{"compound": "tetragonal Ti2NiAu", "space_group": "P4mm", "method": "PET-OMat-S (machine-learned potential)", "lowest zone-centre optic mode frequency (negative when imaginary) [cm-1]": 116.5}